DFT results

Within BEEF-vdW, InAl2AsSb2 (P3m1) is found to have a formation energy of -0.2 eV/atom. SnBiO2I (I4mm) was studied in DFT-LDA, where its formation energy equals -1.4 eV/atom. Within SCAN+rVV10, Li2ScO6Cl (R-3) is found to have a formation energy of -1.4 eV/atom. Within PET-OMat-S (machine-learned potential), LaAg4Si2 (I4/mmm) is found to have a formation energy of 0.0 eV/atom. Within HSE06 hybrid DFT, InGa2AlP4 (Pm) is found to have a formation energy of -0.5 eV/atom. Mg2CdZnO4 (Amm2) was studied in DFT-LDA, where its formation energy equals -2.2 eV/atom. Pd3PtAg2S6 (P-3m1) was studied in GGA-PBEsol, where its formation energy equals -0.3 eV/atom. ZrPtZn (P-62m) was studied in PBEsol+SOC (remark: doubtful: it includes the strain energy of another functional's geometry), where its formation energy equals -0.8 eV/atom. Within DFT-LDA, Sr2SnO4 (Cmce) (remark: doubtful: it includes the strain energy of another functional's geometry) is found to have a formation energy of -2.7 eV/atom. Within r2SCAN meta-GGA, MnFeCoSn (Pmmm) (remark: doubtful) is found to have a formation energy of 0.0 eV/atom. Li3RhO4 (Cmmm) was studied in LAK (remark: not the ground state; doubtful: it includes the strain energy of another functional's geometry), where its formation energy equals -1.7 eV/atom. Within optPBE-vdW, MgHfCu4 (F-43m) is found to have a formation energy of -0.1 eV/atom.